DFT results

aqueous cleavage of the Si-Cl bond of Si(SiH3)3-Cl (a cluster model of silicon after a halogen's etch) by water (helped by F⁻), microsolvated by 3 additional H2O, c(etchant) = 1 mol/L, direct path without an adduct by PBE0-D3(BJ)/SMD//B3LYP-D4 (remark: this method missed its lab check; rough, as its top isn't a saddle) -> Gibbs energy barrier at 25 °C (largest rise from the reactants or any minimum reached first, even off the path) 57.8 kJ/mol, log10 of the Eyring rate per bond in s⁻¹ (25 °C, 1 mol/L of etchant) 2.7
an isolated pair of neutral Ga and Lu atoms, lowest electronic state found, spin-unrestricted by scalar-relativistic r²SCAN -> net number of unpaired spins (0.4 Å apart) 2, net number of unpaired spins (0.45 Å apart) 2, net number of unpaired spins (0.5 Å apart) 2, net number of unpaired spins (0.6 Å apart) 4, net number of unpaired spins (0.7 Å apart) 4, net number of unpaired spins (0.8 Å apart) 4
calcium- and hafnium-codoped wurtzite AlN, with 16.7% and 16.7% of cation sites occupied, respectively, (0001) film, -2% epitaxial strain, one Al₃₂Ca₈Hf₈N₄₈ SQS supercell by r²SCAN+rVV10 -> density 4.790 g/cm³, effective polar phonon frequency (perpendicular to c) 577 cm-1, effective polar phonon frequency (along c) 503 cm-1
amorphous In-Ga-Zn oxide (In:Ga:Zn = 1:3:6), O atom (bonded to 2 Ga and 1 Zn; 2.93 Å from the defect) at an O vacancy holding one H (charge +1; as H on metal; the missing O was bonded to 1 Ga and 3 Zn; nearest metals Ga at 1.7 Å, Zn at 2.1 Å, Zn at 2.4 Å, Zn at 2.8 Å and Zn at 3.3 Å) by DFT-r2SCAN (remark: such values missed their lab check; a learned potential made the glass) -> quadrupole coupling C_Q of ¹⁷O 5.69 MHz, field-gradient asymmetry η 0.47